crystal & space group & case & functional & remark & result \\
\hline
Al2O3-covered 4H-SiC(0001) & - & O atom (bonded to 3 Al at 1.90 to 1.93 Å; 2.5 Å from the defect's centre; 2.1 Å into the amorphous Al2O3 from the interface at the C face (000-1) of 4H-SiC) at an O vacancy (charge 0; 2.1 Å into the amorphous Al2O3 from the interface at the C face (000-1) of 4H-SiC) in a stack & r²SCAN ΔSCF on HSE06 geometries & atoms' shifts narrowly missed their lab check; one small model of the interface & O 1s XPS peak shift toward higher binding energy from the average position inside the amorphous Al2O3 before the defect is introduced -0.72 eV \\
cobalt disilicide (CoSi2) & #225 & randomly placed Pt atoms on Co sites, 12.1 defects per 100 lattice sites, i.e. 36% of the Co sublattice & PBEsol & - & typical d_NN(Pt–Pt) 3.85 Å; typical distance d(Pt–Co) to the closest Co atom 3.83 Å; typical distance d(Pt–Si) to the closest Si atom 2.44 Å; typical d_NN(Co–Co) 3.79 Å; typical distance d(Co–Si) to the closest Si atom 2.28 Å; typical d_NN(Si–Si) 2.57 Å \\